{"compound": "Ge(100)-(2×1), with one Cl on each dimer atom", "system": "recoil ejection of GeCl from the surface, kick 50° from the outward normal at a random open azimuth to the group GeCl as a whole, which has 3 Ge-Ge bonds to the surface and whose Ge lies 2.03 Å below the highest atom, 1.28 nm² cell at 0 K, one trajectory after a recoil of 10.4 eV", "method": "r2SCAN molecular dynamics", "mag. moment on the GeCl (atomic spheres, 148.96 fs) [μB]": 0.00, "mag. moment on the GeCl (atomic spheres, 174.03 fs) [μB]": 0.00, "mag. moment on the GeCl (atomic spheres, 203.47 fs) [μB]": 0.00, "mag. moment on the GeCl (atomic spheres, 243.37 fs) [μB]": 0.22, "mag. moment on the GeCl (atomic spheres, 288.73 fs) [μB]": 0.29}